DFT-r2SCAN gives the point defect Si<sub>i</sub> in GaAl<sub>3</sub>P<sub>4</sub> (P-43m) (chemically ordered alloy) a minimum Si–Ga interatomic distance in charge state 0 of 2.25 Å and a minimum Si–Ga interatomic distance in charge state -1 of 2.27 Å.